Simulation summary

When carbon (C) (R-3m, #166) (-1% biaxial strain in the (0001) plane) is calculated with rev-vdW-DF2, the ε_⊥ (normal to the (0001) plane) is -0.268 %.
When Ti2AlC MAX phase (-0.75% biaxial strain in the (0001) plane) is calculated with GGA-PBEsol, the ε_⊥ (normal to the (0001) plane) is 0.349 %.
When BeCdSSe (P3m1, #156) (-0.75% biaxial strain in the (0001) plane) is calculated with GGA-PBEsol, the ε_⊥ (normal to the (0001) plane) is 0.405 %.
We ran GGA-PBEsol on Ti2CGe MAX phase (P63/mmc) (+1% biaxial strain in the (0001) plane) and found that its ε_⊥ (normal to the (0001) plane) is -0.655 %.
We ran GGA-PBEsol on ordered In0.5Al0.5N (R3m, #160) (+1% biaxial strain in the (0001) plane) and found that its ε_⊥ (normal to the (0001) plane) is -0.514 %.
We ran GGA-PBEsol on YAlN2 (P3m1, #156) (+2% biaxial strain in the (0001) plane) and found that its ε_⊥ (normal to the (0001) plane) is -2.355 %.
We ran GGA-PBEsol on indium nitride (InN) (+3% biaxial strain in the (0001) plane) and found that its ε_⊥ (normal to the (0001) plane) is -2.499 %.
We ran GGA-PBEsol on gallium nitride (GaN) (-2% biaxial strain in the (0001) plane) (remark: doubtful) and found that its ε_⊥ (normal to the (0001) plane) is 1.027 %.
We ran GGA-PBEsol on lithium zirconium nitride (Li2ZrN2) (P-3m1, #164) (-0.8% biaxial strain in the (0001) plane) and found that its ε_⊥ (normal to the (0001) plane) is 0.463 %.
We ran GGA-PBEsol on wurtzite AlN (P63mc) (+3% biaxial strain in the (0001) plane) and found that its ε_⊥ (normal to the (0001) plane) is -1.984 %.
We ran GGA-PBEsol on BaMg2Sb2 (P-3m1) (+0.8% biaxial strain in the (0001) plane) and found that its ε_⊥ (normal to the (0001) plane) is -0.540 %.
We ran GGA-PBEsol on delafossite CuAlO2 (R-3m) (-0.5% biaxial strain in the (0001) plane) (remark: doubtful) and found that its ε_⊥ (normal to the (0001) plane) is 0.146 %.
When BeZnSe2 (R3m, #160) (+1% biaxial strain in the (0001) plane) is calculated with GGA-PBEsol, the ε_⊥ (normal to the (0001) plane) is -0.543 %.
When rhombohedral germanium telluride (+2% biaxial strain in the (0001) plane) is calculated with r²SCAN, the ε_⊥ (normal to the (0001) plane) is -2.002 %.
When wurtzite zinc telluride (P6_3mc, #186) (-3.6% biaxial strain in the (0001) plane) is calculated with GGA-PBEsol, the ε_⊥ (normal to the (0001) plane) is 2.093 %.
We ran GGA-PBEsol on NiAs-type IrSn (P63/mmc) (-0.8% biaxial strain in the (0001) plane) and found that its ε_⊥ (normal to the (0001) plane) is 0.693 %.
When silicon carbide (SiC) (P3m1, #156) (-0.75% biaxial strain in the (0001) plane) is calculated with GGA-PBEsol, the ε_⊥ (normal to the (0001) plane) is 0.170 %.